Zr₂Ti₂VC₅ in R3̄m by LDA => DOS near EF (about ±0.4 eV) 0.277 states/eV per atom
Sc4S in R-3m, P substituting for S, 1 in 7 by PBEsol => DOS near EF (about ±0.4 eV) 1.339 states/eV per atom